DFT results

Ca5AgO6(111) slab (space group C2/m), top layer Ca2O2, then CaAgO2 | r2SCAN meta-GGA | on-site magnetic moment μ of the outermost Ag atoms: 0.31 μB
ordered Fe3Ge0.5Si0.5(001) slab (space group P4/mmm), top layer a half-occupied layer of FeGe, then 2 Fe | r2SCAN meta-GGA | on-site magnetic moment μ of the outermost Fe atoms: 2.99 μB